Computed values

When monoclinic Y₆TaNbO₁₄ (C2/m) is calculated with DFT (PBEsol), the directionally averaged hole effective mass (harmonic mean) is 1.761 m_0.
When Al2Ni (C2/c) is calculated with DFT (PBE), the near-Fermi-level density of states (DOS, window half-width ≈ 0.4 eV) is 0.348 states/eV per atom, the directionally averaged bare plasma frequency is 4.182 eV, the ρ0λ averaged over transport directions is 16.61 10⁻¹⁶ Ω m² and the enthalpy of mixing ΔH_mix with respect to pure Fm-3m aluminum and Fm-3m nickel is -360.5 meV/atom.
We ran DFT (PBEsol) on neutral antisite Sc on the Y sublattice in orthorhombic YSc₂InN₄ (Pmm2) (under +2% of biaxial strain in the (001) plane (on the ordered crystal's own axes), 32-atom cell, from the pure elements) and found that its defect formation enthalpy ΔHf is -0.22 eV.
We ran PBE+D3(BJ) on a sheet of MoVS3Te (Pm) (2 layers) and found that its net spin moment is 0.05 Bohr magnetons per atom.
We ran BLYP on rhombohedral MoB₂ and found that its near-Fermi-level density of states (DOS, window half-width ≈ 0.4 eV) is 0.293 states/eV per atom.
When a Hf-on-Ti substitution (site 3 of 3) in monoclinic Ti₃Co₄Al₅ (Pm) (1 in 6) is calculated with r2SCAN meta-GGA, the near-Fermi-level density of states (DOS, window half-width ≈ 0.4 eV) is 0.692 states/eV per atom.
When C substituting for N (site 2 of 2) in β-Si3N4 (P63/m) (12.5% C) is calculated with DFT (PBE), the computed largest energy gap near the Fermi level is 2.664 eV and the computed energy gap between occupied and unoccupied states is 0.253 eV. In the lab, undoped Si3N4 (amorphous) shows a band gap of 5.0 eV (298 K).
When Y2Sc3N5 (Immm) is calculated with MACE-MPA-0 (machine-learned potential) (remark: without LO-TO splitting), the highest-frequency Γ mode without LO–TO splitting is 601 cm-1.